Computed values

1. the gas-phase dissociative electron attachment e⁻ + PHF2 → PHF⁻ + F: PBE0-D3(BJ)//ωB97X-D3(BJ) (remark: not checked against measurements) thermochemical threshold energy at 0 K 4.09 eV
2. reaction of surface-bound Mo(NH₂)F₄ with one hydrogen adatom that leaves Mo(NH₂)F₃ and HF adsorbed on the Mo/N-terminated (001) face of beta-phase Mo₂N: rev-vdW-DF2 (remark: this method missed its lab check; the barrier may be too low, as DFT didn't follow the whole path) activation barrier from the separately adsorbed reactants 2.11 eV
3. cobalt–nickel neutral-atom pair in isolation, lowest-energy state found, with respect to the isolated atoms: scalar-relativistic r2SCAN (remark: not checked against measurements) interaction energy (0.6 Å apart) 605.0 eV, interaction energy (0.7 Å apart) 336.3 eV
4. monoclinic (P21/c) HfO2 with Lu on 6.25% of the cation sites and Nb on 6.25% of the cation sites, stress-free, one quasi-random Hf28Lu2Nb2O64 cell: r2SCAN meta-GGA (remark: not checked against measurements) mean optical permittivity 4.64
5. heavily germanium-doped β-Ga₂O₃ (C2/m) with dopants occupying 8.33% of the gallium sites (3.2×10²¹ atoms/cm³), periodic supercell, dopant charge state q = 0, site next to 4 O, undoped r2SCAN cell parameters, site point group m, SOC not included: TASK on r2SCAN geometries (remark: not checked against measurements; another form is close in energy, and other methods may prefer it) Fermi level above the conduction band edge (undoped host with as many electrons in rigid bands) 1.813 eV, density of states at the Fermi level (undoped host with as many electrons in rigid bands) 3.6e+21 per eV per cm³
6. anatase-type TiO₂ doped with 1 Ti-site La and 1 O-site F per 8 formula units, space group P1, fully optimized lattice, most stable atomic arrangement found, axes referred to ideal anatase with a ≤ b: DFT (PBEsol) (remark: the same calculation in r2SCAN+rVV10 missed its lab check; functionals give different space groups; the cell is polar, so this may be a frozen ferroelectric's response) soft-mode frequency along a 128 cm-1, soft-mode frequency along b 49 cm-1, soft-mode frequency along c 235 cm-1, soft-mode share of the ionic permittivity along a 0.13, soft-mode share of the ionic permittivity along b 0.17, soft-mode share of the ionic permittivity along c 0.13
7. amorphous In-Ga oxide (In:Ga = 1:1), In atom (with a share of the trapped electrons; neighbours O at 2.12, 2.31, 2.34, 2.37 and 2.48 Å; nearest metal In at 2.98 Å; 1.89 Å from the defect) at an O vacancy (charge 0; the missing O was bonded to 3 In; nearest metals In at 1.7 Å, In at 1.9 Å, In at 2.6 Å, Ga at 3.4 Å and Ga at 3.5 Å): r2SCAN meta-GGA (remark: not checked against measurements; a learned potential made the glass; with the core hole its sign may differ) initial-state In 1s binding-energy shift (relative to its element's mean in the defect-free film) 0.48 eV, initial-state In 1s binding-energy shift (relative to the same atom without the defect) 0.37 eV
8. Al(iPr-amd) adsorbed on Al-terminated θ-CuAl2(001), iPr-amd: N,N'-diisopropylacetamidinate: r2SCAN+rVV10//rev-vdW-DF2 (remark: the same calculation in rev-vdW-DF2 missed its lab check) formation energy (against Al(s), CH4(g), NH3(g) and H2(g)) 6.02 eV
9. the reaction SiCl3I* → SiCl3* + I* on Si-terminated hexagonal MoSi2(10-11): harmonic transition-state theory on r2SCAN+rVV10//rev-vdW-DF2 (remark: the same calculation in rev-vdW-DF2 missed its lab check on barriers) log10 of the forward rate constant in s⁻¹ (200 °C) 8.4, log10 of the forward rate constant in s⁻¹ (300 °C) 9.1, log10 of the forward rate constant in s⁻¹ (400 °C) 9.7, log10 of the reaction probability per collision from the gas (300 °C) -3.2
10. short-circuited Pt(111)/HfO₂(001)/Pt(111) capacitor with a polar Pca2_1 film, tFE = 8 cation layers, Pt (fcc) strained to the FE, abrupt interfaces, single domain, P referenced to Fm-3m fluorite: RPBE on r2SCAN+rVV10 geometries (remark: the same calculation in r2SCAN+rVV10 missed its lab check; the electrode is strained by up to 6.2%; an electrode reconstructed; includes any change in the interface's bonding) change in the electron barrier on polarization switching (pointing away from the electrode minus toward it) -0.24 eV
11. alpha-molybdenum(IV) telluride, silicon interstitial (Siᵢ), growth conditions chosen to minimise the dopant's formation energy, Si chemical potential -0.29 eV referenced to the element: r2SCAN+rVV10 with HSE06 band edges (remark: a lower state may be missing; not converged with the cell's size; the defect may not keep this charge in a larger cell; not checked against measurements) formation energy with Fermi level at valence band top (charge +2) 1.39 eV
12. alpha-quartz silicon dioxide (space group P3₂21, No. 154), hydrogen interstitial adjacent to a hafnium substitutional on silicon (Hᵢ–Hf_{Si}), charge -1, C1 symmetry, local vibrational mode: the 4th highest of 4, mostly of atoms other than the defect's H, in a phonon gap: r2SCAN meta-GGA (remark: its lab check passed, but had no case like this) harmonic wavenumber 913 cm-1
13. amorphous In-Zn oxide (In:Zn = 2:1), O atom (bonded to 4 In; 3.89 Å from the defect) at an O vacancy (charge 0; the missing O was bonded to 3 In; nearest metals In at 1.7 Å, In at 1.8 Å, In at 2.8 Å, In at 3.3 Å and In at 3.7 Å): HSE06 on r2SCAN geometries (remark: such values missed their lab check; a learned potential made the glass) quadrupole coupling C_Q of ¹⁷O -3.22 MHz
14. substitutional H on an O site in amorphous indium gallium oxide (In/Ga = 1/5), EF at the CBM, chemical potentials referenced to ½O₂ and ½H₂: HISS (remark: a learned potential made the glass; not checked against measurements; some of its traps are shallow in r2SCAN, and may ionise in a larger cell) standard deviation over sites of the formation energy (charge -1) 0.43 eV
15. isolated Ti atom on a suspended pristine 1T-PtSe₂ monolayer: HSE06+rVV10 on r2SCAN+rVV10 geometries (remark: the same calculation in r2SCAN+rVV10 missed its lab check) binding energy (at its deepest site, against the free atom, positive if bound) 5.17 eV
16. gas-phase reaction Ru(cymene)(chd) → Ru(chd) + cymene, chd: 1,3-cyclohexadiene, cymene: p-cymene: PBE0-D3(BJ) (remark: not checked against measurements) reaction enthalpy at 298 K 311.7 kJ/mol, reaction entropy at 298 K and 1 bar 216 J/(mol K)